1. 180° wall with an (010) wall plane in the polar o-phase (Pca2_1) of HfO2, tetragonal pattern unchanged, polar layers kept in register, -1% biaxial strain in the plane normal to the polar axis: LDA on r2SCAN+rVV10 geometries (remark: not checked against measurements; may be far too low, as this method favours a form midway through the step) domain-wall migration barrier for a one-step shift of the whole wall, with O staying in its cation tetrahedron 41.6 mJ/m²